Calculated properties

| Formula | Space group | Theory | L* (CIELAB colour) | Redness (a*) | b* value | C* (CIELAB color) |
|---|---|---|---|---|---|---|
| C2 Ga1 Hf4 S1 | P-6m2 | r2SCAN meta-GGA | 73 | 4 | 4 | 6 |
| yttrium ruthenium platinum germanide YRuPtGe₂ | I-4m2 | r2SCAN meta-GGA | 73 | 6 | 6 | 9 |
| La6AsP3Se2 | C2/m | r2SCAN+rVV10 | 60 | -3 | -2 | 4 |
| strontium gold aluminum silicide Sr₂Au₃Al₄Si | P-4m2 | r2SCAN meta-GGA | 79 | 3 | 2 | 4 |
| tantalum iridium aluminum carbide Ta₃IrAl₂C | Fd-3m | r2SCAN meta-GGA | 77 | 4 | 0.00 | 4 |
| intermetallic Rh₅Sn₃ | Pbam | r2SCAN meta-GGA | 81 | -1 | 5 | 5 |
| magnesium nickel silicide MgNi₄Si₂ | I4/mcm | r2SCAN meta-GGA | 76 | 3 | 12 | 12 |
| In3 Se3 Te1 | R-3 | r2SCAN+rVV10 | 63 | -2 | -3 | 4 |